DFT results

Compound  System  Method  Remark  Log10 of the net rate per site in s⁻¹, ignoring competing reactions (150 °C)  Log10 of the net rate per site in s⁻¹, ignoring competing reactions (250 °C)  Log10 of the net rate per site in s⁻¹, ignoring competing reactions (350 °C)
amorphous SiO2 surface bearing 4.1 OH groups per nm²  reaction O-H* + HfCl4 → O-HfCl3* + HCl at a full inhibitor layer of dichlorodimethylsilane (bound by SiMe2Cl2 + H* → SiC2H6Cl* + HCl; 2.8 per nm²), less one molecule per cell,, 1.45 nm² supercell, gas pressure 10 Pa  transition-state theory on HSE06-D3(BJ)//r²SCAN+rVV10  not checked against measurements; one patch of a glass that a learned potential made; the slab has a lower form; with estimated vibrations  2.7  2.1  1.7